DFT results

Ni2Sc3Mg2, slab model of the (110) surface, ~11 Å thick, indexed on the ordered crystal's axes
functional: DFT (r2SCAN)
electronic density of states near the Fermi level (within about 0.2 eV): 0.838 states/eV per atom
spin polarization near the Fermi level: 15.23 %
max. atomic spin moment ms: 0.627 Bohr magnetons

ZnRh3Cr2 (P4/mmm), (101) slab, 8.5 Å thick layer
functional: HSE12s
electronic density of states near the Fermi level (within about 0.2 eV): 0.304 states/eV per atom
spin polarization near the Fermi level: 14.98 %
max. atomic spin moment ms: 3.774 Bohr magnetons

Au3Sn2Sb, (110) film, about 13 Å thick (on the ordered crystal's own axes), with Ge for the outermost Sn
functional: DFT (PBEsol)
remark: doubtful
electronic density of states near the Fermi level (within about 0.2 eV): 0.411 states/eV per atom

Pt3Ni, (100) film, about 8 Å thick, with W for the outermost Ni
functional: WC
electronic density of states near the Fermi level (within about 0.2 eV): 1.109 states/eV per atom

TaNbSi (Fmmm), (110) surface, 8.8 Å film
functional: hybrid DFT (HSE06)
electronic density of states near the Fermi level (within about 0.2 eV): 0.512 states/eV per atom

Ir2Sc3Mg, slab model of the (110) surface, film thickness ~9 Å, plane indexed on the ordered lattice, Pt replacing the outermost Ir atoms
functional: DFT (LDA)
remark: doubtful
electronic density of states near the Fermi level (within about 0.2 eV): 0.705 states/eV per atom

Ga2Zn6Mg (Immm)
functional: BLYP
electronic density of states near the Fermi level (within about 0.2 eV): 0.307 states/eV per atom

Al3CuRu2 (P4/mmm), (101) slab, 11.4 Å thick layer
functional: AM05
electronic density of states near the Fermi level (within about 0.2 eV): 0.449 states/eV per atom

NiCaAsN (P4/nmm), (100) slab, 5.5 Å thick layer
functional: DFT (PBEsol)
electronic density of states near the Fermi level (within about 0.2 eV): 0.374 states/eV per atom

Zn4CoHf5 (P4/mmm)
functional: DFT (r2SCAN)
electronic density of states near the Fermi level (within about 0.2 eV): 0.443 states/eV per atom

Mo4W4Ta (I4/mmm), (100) slab, 18.9 Å thick layer
functional: hybrid DFT (HSE06)
electronic density of states near the Fermi level (within about 0.2 eV): 0.500 states/eV per atom

perovskite FeYO3, (100) slab, 11.1 Å thick layer
functional: DFT (PBEsol)
electronic density of states near the Fermi level (within about 0.2 eV): 0.485 states/eV per atom
spin polarization near the Fermi level: -63.74 %
max. atomic spin moment ms: 2.751 Bohr magnetons